LiO4Cl, two-dimensional crystal
functional: LDA
mean in-plane stiffness (2D Young's modulus): 23.26 N/m